Simulation summary

r2SCAN+rVV10 gives bis(cyclopentadienyl)ruthenium adsorbed on SiOCH model surface of methylated a-SiO2 (2.8 Si-CH3/nm², 1.4 OH/nm²) (A = 1.45 nm² per cell) (remark: not checked against measurements; one patch of a glass that a learned potential made; the slab may have a lower form) an adsorption energy for molecular (undissociated) adsorption, negative if favorable of -0.77 eV. RPBE//r2SCAN+rVV10 predicts that trimethylamine adsorbed on bare copper(111) (A = 0.88 nm² per cell) (remark: not checked against measurements) has an adsorption energy for molecular (undissociated) adsorption, negative if favorable of 0.23 eV. r2SCAN+rVV10 gives tetrakis(dimethylamido)hafnium adsorbed on a full inhibitor layer of diethyl sulfide (bound by Et2S → C2H5S* + C2H5*; 2.7 per nm²), less one molecule per cell, on bare W(110) (1.48 nm² cell) (remark: not checked against measurements) an adsorption energy for molecular (undissociated) adsorption, negative if favorable of -0.98 eV. r2SCAN+rVV10 gives (cyclopentadienyl)tris(dimethylamido)hafnium adsorbed on a full inhibitor layer of trimethoxy(propyl)silane (bound by Si(nPr)(OMe)3 + H* → SiC5H13O2* + CH4O; 2.5 per nm²) on amorphous HfO2 with 6.7 OH per nm² (1.19 nm² cell) (remark: not checked against measurements; one patch of a glass that a learned potential made) an adsorption energy for molecular (undissociated) adsorption, negative if favorable of -0.72 eV. RPBE//r2SCAN+rVV10 predicts that diethyl disulfide adsorbed on TiN(100) (clean surface) (A = 1.16 nm² per cell) (remark: not checked against measurements) has an adsorption energy for molecular (undissociated) adsorption, negative if favorable of 0.28 eV. rev-vdW-DF2//r2SCAN+rVV10 gives tetrakis(tert-butoxo)hafnium adsorbed on clean (001) surface of C54-type TiSi2 (A = 1.57 nm² per cell) (remark: not checked against measurements; the slab has a lower form) an adsorption energy for molecular (undissociated) adsorption, negative if favorable of -3.20 eV. r2SCAN+rVV10 predicts that MoF6 adsorbed on amorphous Si2N2O with 1.7 NH2, 3.4 OH and 3.4 NH per nm² (1.18 nm² cell) (remark: not checked against measurements; includes a surface proton's move; one patch of a glass that a learned potential made; the slab has a lower form) has an adsorption energy for molecular (undissociated) adsorption, negative if favorable of -1.29 eV. HSE06-D3(BJ)//r2SCAN+rVV10 predicts that tetrakis(dimethylamido)molybdenum adsorbed on a full inhibitor layer of aniline (bound by aniline + OH* → C6H6N* + H2O; 4.5 per nm²) on amorphous Al2O3 with 7.2 OH per nm² (1.11 nm² cell) (remark: not checked against measurements; one patch of a glass that a learned potential made; the slab has a lower form) has an adsorption energy for molecular (undissociated) adsorption, negative if favorable of -0.71 eV.